{"compound": "Zr4TiIn5", "space_group": "P4/mmm", "system": "(110) surface, 8.7 Å film", "method": "BEEF-vdW", "remark": "doubtful: it includes the strain energy of another functional's geometry", "surface energy per unit area [J m-2]": 1.24}